Sb vacancy in kyawthuite (BiSbO4) (C2/c) was studied in r2SCAN with HSE06 band edges, where its number of unpaired electrons (q = +3) equals 0.00, its number of unpaired electrons (q = +2) equals 1, its number of unpaired electrons (q = +1) equals 0.00, its number of unpaired electrons (q = -1) equals 0.00, its number of unpaired electrons (q = -2) equals 1 and its number of unpaired electrons (q = -3) equals 0.00.